SnSiO4 (Cmmm, orthorhombic), (010) slab, 6.5 Å thin film; HSE06@PBE; IP 8.87 eV
InGaSSe (P63mc); MACE-MPA-0+D3(BJ) (machine-learned potential) (remark: without LO-TO splitting); highest Γ-point phonon frequency 300 1/cm
Ru (Fm-3m, cubic), (111) slab, 15.4 Å thin film; PBE; work function 4.90 eV [measured: Ru (P63/mmc): work function 4.8 eV (approximate)]
double perovskite TiLa2MgO6; LDA (remark: doubtful: it includes the strain energy of another functional's geometry); enthalpy of formation -3.54 eV/atom
AuRuGe2 (Pmn2_1, orthorhombic), (100) slab, 5.5 Å thin film; PBEsol; work function 4.69 eV
Li4NF (I4_1/a, tetragonal), neutral F vacancy, 24-site supercell, all Δμ = 0 relative to the elemental phases; SevenNet-l3i5 (machine-learned potential); E_form 6.16 eV
InScN2 (P4/mmm, tetragonal), (110) slab, 9.0 Å thin film; LDA; surface energy per unit area 1.16 J/m²
AlBAs2 (R3m, rhombohedral), (11-20) slab, 9.3 Å thin film; HSE06; IP 5.36 eV